Computed values

crystal & case & functional & remark & stable charge with the Fermi level at the VBM of amorphous ZrO2 [e] & stable charge with the Fermi level at the CBM of amorphous ZrO2 [e] \\
\hline
interstitial H near the interface of amorphous ZrO2 on amorphous Al2O3 & 5.8 Å into the amorphous ZrO2 from interface 2, bonded to 1 O at charge +1, bonded to 2 Zr at charge -1 & TASK & one site in one model; shallow levels aren't counted & 1 & -1 \\